Simulation summary

When Hf2 O8 Ti1 Zr1 [I-4, #82] is calculated with BLYP, the average volume per atom is 12 Å³ per atom. We ran LDA on C3 Ge1 Si3 Sn1 [P3m1, #156] and found that its average volume per atom is 14 Å³ per atom. We ran GGA-PBEsol on B4 C2 Ni4 Th1 Y1 [Cmmm, #65] and found that its average volume per atom is 11 Å³ per atom. When Ba1 P1 Pd2 Sb1 [Cm, #8] is calculated with PET-OMAD-S (machine-learned potential), the average volume per atom is 22 Å³ per atom.